| compound | space group | case | method | remark | ΔE_sub [eV] |
|---|---|---|---|---|---|
| LaPtGeSi | P21/m | Pb substituting for Ge, 1 in 8 | r2SCAN+SOC | - | 0.90 |
| Y2CdGe2 | P4/mbm | Zn substituting for Cd, 1 in 6 | r2SCAN+SOC | - | 0.19 |
| ScZrTi2P2 | I4mm | As substituting for P (next to 4 Sc, 4 Ti and 1 Zr), 1 in 10 | r²SCAN | - | 0.43 |
| Br1 Cl5 Ru2 | Amm2 | substitutional S on the Cl site (S_Cl) (site 1 of 3), 1 in every 20 substituted | HSE06+D3(BJ) | doubtful: it includes the strain energy of another functional's geometry | 0.81 |
| D019 MoIr3 | - | substitutional Cr on the Mo site (Cr_Mo), 1 in every 6 substituted | PBEsol | - | 0.63 |
| Cd3 Mg3 S4 Te2 | Cm | substitutional Li on the Mg site (Li_Mg) (site 1 of 3), 1 in every 9 substituted | r²SCAN | doubtful | 0.94 |
| As2 Bi3 Sb1 Y6 | P-1 | substitutional Ca on the Y site (Ca_Y) (next to 3 As and 3 Bi), 1 in every 18 substituted | PBEsol | - | 0.68 |
| ScZrP2 | P4/mmm | Sb substituting for P (next to 2 Sc and 4 Zr), 1 in 16 | HSE06 | doubtful: it includes the strain energy of another functional's geometry | 2.02 |
| SrYZn2Ga2 | C2/m | Ta substituting for Sr, 1 in 4 | HSE06 | - | 3.18 |
| MgNiSi | P4/nmm | Au substituting for Ni, 1 in 8 | WC | doubtful: it includes the strain energy of another functional's geometry | 1.04 |
| Ag1 Au1 Ga2 Se4 | I-4 | substitutional Na on the Ag site (Na_Ag), 1 in every 5 substituted | r²SCAN | - | -1.76 |
| Au1 Sb2 Sn1 | I-42d | substitutional In on the Sn site (In_Sn), 1 in every 8 substituted | LDA | doubtful: it includes the strain energy of another functional's geometry | 0.11 |